Compound & Space group & Case & Theory & Remark & Result \\
\hline
titanium silicocarbide & P6$_{3}$/mmc, hexagonal & interstitial rhodium diffusion & r²SCAN & - & net Bader charge of the Rh atom in the transition state -1.54 e; magnetic moment of Rh at the transition state 0 μ_B; V$_{rel}$ (saddle point) 13.4 Å³; d$_{min}$(Rh-Si) at the TS 2.24 Å; d$_{min}$(Rh-Ti) at the TS 2.44 Å \\
interstitial Rh in amorphous GeSe & - & charge +2 e, most stable site in each amorphous cell, cell-averaged & r²SCAN & a learned potential made the glass & QTAIM charge of Rh -0.17 e; total magnetization 1 μ_B \\